DFT results

carbon substituting for oxygen near the interface of amorphous SiO2 on amorphous InGaZnO4, model 2, 2.0 angstroms inside the InGaZnO4 (amorphous) from interface 1 by TASK (remark: one site in one model; shallow levels aren't counted; includes a wider rearrangement of the stack) -> stable charge state at the VBM of amorphous InGaZnO4 4 e, q at E_F = E_CBM of amorphous InGaZnO4 0.00 e
near-interfacial O_i defect in an a-Al2O3/a-InGaZnO4 stack, z = 1.5 Å into a-InGaZnO4 (z = 0 at interface 1), nearest bonded atoms 1 O at q = +2, 1 Al and 1 Ga at q = -2 by HISS (remark: one site in one model; shallow levels aren't counted; includes a wider rearrangement of the stack; the defect moves or rebonds away from this site; its depth differs with its charge) -> stable charge state at the VBM of amorphous InGaZnO4 2 e, q at E_F = E_CBM of amorphous InGaZnO4 -2 e